First-principles data

orthorhombic Al3GaC2O2 in Fmm2, +1.6% uniaxial strain along [010], other dimensions held; DFT-LDA; strain energy per atom: 2.606 meV per atom; uniaxial tensile stress (negative in compression): 4.619 GPa
tetragonal Ta4NbMo7 in I4/mmm; r²SCAN; E_f: -0.18 eV/atom